DFT results

- low-density a-InGaZnO₄ (ρ = 4.75 g/cm³), In atom (with a share of the trapped electrons; neighbours O at 2.16, 2.19 and 2.23 Å; nearest metal Zn at 2.62 Å; 1.71 Å from the defect) at an O vacancy holding one H (charge -1; as H on metal; the missing O was bonded to 1 In, 1 Ga and 1 Zn; nearest metals In at 1.7 Å, Zn at 1.8 Å, Ga at 2.3 Å, In at 3.7 Å and In at 4.2 Å): LAK on r2SCAN geometries (remark: such values missed their lab check, which had only other elements; a learned potential made the glass; metals trap two of the electrons, and in HSE06 such forms are almost never as stable as charge +1) quadrupole coupling C_Q of ¹¹⁵In -421 MHz, field-gradient asymmetry η 0.57